| Crystal | Space group | Method | Remark | Result |
|---|---|---|---|---|
| Ba24Zr3TcO31Cl | P4mm | r²SCAN | - | maximum local moment m_max 2.14 μB; volume magnetization μ_0M 0.00 T; energy of the lowest non-ferromagnetic order relative to the ferromagnetic state -1 meV per magnetic atom |
| Bi7Ni4AsO24 | P2/c | r2SCAN+U | the magnetic order is undecided | maximum local moment m_max 1.68 μB; volume magnetization μ_0M 0.00 T; energy of the lowest non-ferromagnetic order relative to the ferromagnetic state -11 meV per magnetic atom |
| Na3Fe5O9 | C2/c | r2SCAN+U | - | maximum local moment m_max 3.98 μB; volume magnetization μ_0M 0.00 T; energy of the lowest non-ferromagnetic order relative to the ferromagnetic state -247 meV per magnetic atom |
| Fe2Co3Al | P-3m1 | r²SCAN | - | maximum local moment m_max 3.00 μB; volume magnetization μ_0M 1.70 T; absolute value of the spin polarization at E_F 100 %; energy of the lowest non-ferromagnetic order relative to the ferromagnetic state 141 meV per magnetic atom |
| Rb3MnRh2Sn4O14 | P-1 | r²SCAN | the magnetic order is undecided | maximum local moment m_max 3.30 μB; volume magnetization μ_0M 0.12 T; energy of the lowest non-ferromagnetic order relative to the ferromagnetic state 0.0 meV per magnetic atom |
| Ti6VMnC8 | P2/m | r²SCAN | - | maximum local moment m_max 2.43 μB; volume magnetization μ_0M 0.00 T; absolute value of the spin polarization at E_F 0.00 %; energy of the lowest non-ferromagnetic order relative to the ferromagnetic state -16.5 meV per magnetic atom |
| Fe3Ni4Al8 | Pm-3m | r²SCAN | - | maximum local moment m_max 1.87 μB; volume magnetization μ_0M 0.06 T; absolute value of the spin polarization at E_F 25 %; energy of the lowest non-ferromagnetic order relative to the ferromagnetic state -69 meV per magnetic atom |
| Ti4VN5 | I4/m | r²SCAN | - | maximum local moment m_max 1.43 μB; volume magnetization μ_0M 0.00 T; absolute value of the spin polarization at E_F 0.00 %; energy of the lowest non-ferromagnetic order relative to the ferromagnetic state -69 meV per magnetic atom |
| Pu4Ge3 | I-43d | r²SCAN | - | maximum local moment m_max 4.83 μB; volume magnetization μ_0M 1.38 T; absolute value of the spin polarization at E_F 70 %; energy of the lowest non-ferromagnetic order relative to the ferromagnetic state 44 meV per magnetic atom |
| CoNi2OsRhPt4 | I4mm | r²SCAN | the magnetic order is undecided | maximum local moment m_max 2.22 μB; volume magnetization μ_0M 0.00 T; absolute value of the spin polarization at E_F 0.00 %; energy of the lowest non-ferromagnetic order relative to the ferromagnetic state -1 meV per magnetic atom |
| LiBi4S7 | P-3m1 | r2SCAN+rVV10 | the magnetic order is undecided | maximum local moment m_max 0.07 μB; volume magnetization μ_0M 0.01 T; absolute value of the spin polarization at E_F 6 % |
| Ti4Co2Au2Zn | I4/mmm | r²SCAN | - | maximum local moment m_max 1.62 μB; volume magnetization μ_0M 0.00 T; absolute value of the spin polarization at E_F 0.00 %; energy of the lowest non-ferromagnetic order relative to the ferromagnetic state -30 meV per magnetic atom |
| Ga2Cr(BO3)3 | C2/c | HSE | the magnetic order is undecided | maximum local moment m_max 2.50 μB; volume magnetization μ_0M 0.27 T; energy of the lowest non-ferromagnetic order relative to the ferromagnetic state 0.0 meV per magnetic atom |
| Ti9Ru15Ge8 | P4_2/nnm | r²SCAN | the magnetic order is undecided | maximum local moment m_max 1.08 μB; volume magnetization μ_0M 0.00 T; absolute value of the spin polarization at E_F 0.00 %; energy of the lowest non-ferromagnetic order relative to the ferromagnetic state -2.9 meV per magnetic atom |
| Ni3Zr8N8S8 | R-3m | r²SCAN | - | maximum local moment m_max 1.22 μB; volume magnetization μ_0M 0.12 T; absolute value of the spin polarization at E_F 70 %; energy of the lowest non-ferromagnetic order relative to the ferromagnetic state 12.4 meV per magnetic atom |
| Na2BiCu4O8 | P2/c | r²SCAN | - | maximum local moment m_max 0.58 μB; volume magnetization μ_0M 0.00 T; energy of the lowest non-ferromagnetic order relative to the ferromagnetic state -24 meV per magnetic atom |
| Sr7Pd8AuF48 | P-1 | HSE | the magnetic order is undecided | maximum local moment m_max 0.61 μB; volume magnetization μ_0M 0.01 T |
| VTe4 | P4/mcc | r2SCAN+rVV10 | - | maximum local moment m_max 1.83 μB; volume magnetization μ_0M 0.00 T; energy of the lowest non-ferromagnetic order relative to the ferromagnetic state -58 meV per magnetic atom |
| CeNbO4 | I4_1/amd | r²SCAN | the magnetic order is undecided | maximum local moment m_max 0.94 μB; volume magnetization μ_0M 0.12 T; energy of the lowest non-ferromagnetic order relative to the ferromagnetic state 0.0 meV per magnetic atom |
| MnFe6Co4Al | Pmm2 | r²SCAN | - | maximum local moment m_max 3.37 μB; volume magnetization μ_0M 0.00 T; absolute value of the spin polarization at E_F 0.00 %; energy of the lowest non-ferromagnetic order relative to the ferromagnetic state -11 meV per magnetic atom |
| Li4Co2Si3 | P-62m | r2SCAN+rVV10 | - | maximum local moment m_max 0.79 μB; volume magnetization μ_0M 0.00 T; absolute value of the spin polarization at E_F 0.00 %; energy of the lowest non-ferromagnetic order relative to the ferromagnetic state -17 meV per magnetic atom |
| Li13InNb14O28 | P3 | r²SCAN | - | maximum local moment m_max 0.93 μB; volume magnetization μ_0M 0.04 T; energy of the lowest non-ferromagnetic order relative to the ferromagnetic state 2 meV per magnetic atom |
| NaLi8Co12Al15 | Cmmm | r²SCAN | the magnetic order is undecided | maximum local moment m_max 0.80 μB; volume magnetization μ_0M 0.00 T; absolute value of the spin polarization at E_F 0.00 %; energy of the lowest non-ferromagnetic order relative to the ferromagnetic state -5 meV per magnetic atom |
| MnFeOs2 | Cmcm | r²SCAN | - | maximum local moment m_max 3.06 μB; volume magnetization μ_0M 0.02 T; absolute value of the spin polarization at E_F 13 % |